Simulation summary

(101̄0)-oriented 4H-carborundum surface, 8.0-Å-thick slab passivated with hydrogen by HSE06@PBE -> theoretical band gap 3.77 eV [measured: bulk SiC (4H, P63mc): band gap 3.26 eV (below 5 K)]
orthorhombic AlIn₂N₅Sc₂ (Imm2) by LDA -> theoretical band gap 1.34 eV